First-principles data

We ran DFT-LDA on Ni$_{3}$GeSe$_{4}$ (space group #121) and found that its density of states within about 0.4 eV of the Fermi level is 0.774 states/eV per atom.
We ran SevenNet-l3i5 (machine-learned potential) on Hf$_{3}$SiO$_{8}$ (space group #71) and found that its bulk modulus is 210 GPa.
We ran TASK on the (11-20) surface of KIrSe2 (space group R-3m) (9.7 Å film) and found that its ionization potential is 3.26 eV.
We ran Stillinger-Weber (force field) on ordered Cd$_{0.4}$Hg$_{0.4}$Zn$_{0.2}$S (space group #119) and found that its lowest optical phonon at the zone centre (negative if imaginary) is 40.75 cm⁻¹.
When a neutral Pd-on-Y antisite defect (PdY) in YPdGa$_{2}$ (space group #63) (32-atom cell, from the pure elements) is calculated with WC (remark: doubtful: it includes the strain energy of another functional's geometry), the formation energy is 2.32 eV.
We ran r²SCAN on LaCeCoNiN (space group Imma) (remark: doubtful) and found that its volume is 18.5 Å³ per atom.
When CuInGeSe$_{4}$ (space group #5) is calculated with HSE, the lattice constant a is 8.272 Å, the lattice constant b is 10.64 Å, the lattice constant c is 5.853 Å, the density is 5.168 g/cm³, the mean distance to the nearest neighbour is 2.414 Å and the mean distance from Ge to its 4 nearest neighbours is 2.369 Å.
We ran r²SCAN on a Mg atom occupying an Ag lattice site (MgAg) (next to 10 Ag and 2 Sn) in Ag$_{5}$Sn (space group #155) (1 in 20) and found that its density of states within about 0.4 eV of the Fermi level is 0.256 states/eV per atom.
We ran HSE on the (001) facet of Ta$_{2}$Pt$_{4}$Ni$_{3}$ (space group #12) (22.6 Å film) and found that its work function is 4.67 eV.
When the (010) facet of SnTiO$_{3}$ (space group #11) (5.6 Å film) is calculated with PBEsol+U (remark: doubtful: it includes the strain energy of another functional's geometry), the surface energy is 0.74 J/m².
When a Ga atom occupying a Cd lattice site (GaCd) in ordered Cd$_{0.25}$Zn$_{0.75}$Se (space group #8) (1 in 4) is calculated with r²SCAN, the lattice constant a is 15.16 Å, the lattice constant b is 4.066 Å, the lattice constant c is 7.102 Å, the mean distance from the doped site to its 4 nearest neighbours is 2.537 Å and the change in volume per atom is -0.232 %.
When the (010) facet of Sr$_{2}$Ga$_{2}$Al (space group #12) (6.9 Å film) is calculated with GGA-PBEsol, the work function is 3.09 eV.
When a Zn atom occupying an Au lattice site (ZnAu) (site 3 of 3) in Ba$_{2}$AgAu$_{4}$Sb$_{3}$ (space group #21) (1 in 12) is calculated with HSE, the density of states within about 0.4 eV of the Fermi level is 0.245 states/eV per atom.
We ran r2SCAN+D3(BJ) on ordered InSe$_{0.875}$S$_{0.125}$ (space group #160) and found that its volume is 29.3 Å³ per atom.
We ran optB86b-vdW on Fe substituting for Ru in La3Ru (space group Pnma) (1 in 8) (remark: doubtful: it includes the strain energy of another functional's geometry) and found that its substitution energy is 0.91 eV.
We ran r²SCAN on a Co atom occupying a Cu lattice site (CoCu) (site 6 of 6) in Cu$_{11}$Sb$_{3}$ (space group #6) (1 in 22) and found that its density of states within about 0.4 eV of the Fermi level is 0.252 states/eV per atom, its spin polarisation near the Fermi level is -8.08 % and its largest spin moment on one atom is 1.762 μB.
We ran SOGGA11 on fluorite-type CoSi2 (space group Fm-3m) and found that its density of states within about 0.4 eV of the Fermi level is 0.375 states/eV per atom, its shear modulus (Hill average) is 58.52 GPa, its Young's modulus (Hill average) is 156.5 GPa, its elastic constant C11 is 211.1 GPa, its elastic constant C12 is 135.1 GPa and its elastic constant C44 is 78.16 GPa. Experimentally, it has a Young's modulus of 160 GPa, a C11 of 225 GPa (single crystal, 298 K, ultrasonic), a C12 of 138 GPa (single crystal, 298 K, ultrasonic) and a C44 of 84 GPa (single crystal, 298 K, ultrasonic).
We ran v2-sregTM on Mg2Si (space group P-62m) and found that its density of states within about 0.4 eV of the Fermi level is 0.227 states/eV per atom.
We ran HSE on the (010) surface of IrPTe (space group Pca21) (12.1 Å film) and found that its theoretical band gap is 1.24 eV.
We ran HSE on a neutral P-on-In antisite in InGa3P4 (space group P-4m2) (32-atom cell) and found that its mean outward shift of the defect site's first shell of neighbours is -0.078 Å and its largest shift of a host atom is 0.080 Å.
We ran r²SCAN on the (110) facet of Zr$_{2}$ZnIn (space group #47) (5.0 Å film) and found that its work function is 4.46 eV.
We ran HSE on P substituting for S (site 4 of 4) in Pb6S4SeTe (space group Cm) (1 in 12) and found that its theoretical widest gap near the Fermi level is 1.258 eV and its theoretical gap between filled and empty levels is 0.000 eV.
We ran GGA-PBEsol on the (101) facet of uranium dibismuthide (space group #129) (7.9 Å film) (remark: not the ground state; doubtful) and found that its net magnetic moment is 0.08 μB per atom.
When ordered In$_{0.6}$Al$_{0.4}$As (space group #12) is calculated with DFT-LDA, the density of states within about 0.4 eV of the Fermi level is 0.466 states/eV per atom.
We ran r²SCAN on the (100) facet of HfNi$_{2}$B$_{2}$ (space group #139) (10.2 Å film) and found that its surface energy is 3.29 J/m².
We ran GGA-PBEsol on the (001) facet of CaNi$_{4}$Sb$_{2}$ (space group #136) (9.8 Å film) and found that its surface energy is 1.44 J/m².
When ZrSnS$_{4}$ (space group #4) is calculated with PET-OMAD-S (machine-learned potential) (remark: without LO-TO splitting), the highest zone-center phonon frequency is 364 cm⁻¹.
When the (11-20) surface of Sc2GeTe (space group R3m) (5.9 Å film) is calculated with HSE, the ionization potential is 3.98 eV.
We ran GGA-PBEsol on the neutral O self-interstitial (O$_{i}$) in murdochite-type Mg$_{6}$MnO$_{8}$ (30-atom cell, from the pure elements) and found that its formation energy is 2.22 eV.
When α-spodumene (LiAlSi$_{2}$O$_{6}$) is calculated with r2SCAN+D3(BJ), the formation energy is -3.07 eV per atom. Measurements on it find a formation enthalpy of -3046 kJ/mol (α-spodumene, 298 K).
When the (101) facet of LuAg$_{4}$ (space group #87) (10.5 Å film) is calculated with PET-OMat-S (machine-learned potential), the surface energy is 1.09 J/m².
We ran HSE on Ca$_{3}$Ir$_{4}$Sn$_{4}$ (space group #217) and found that its density of states within about 0.4 eV of the Fermi level is 0.400 states/eV per atom.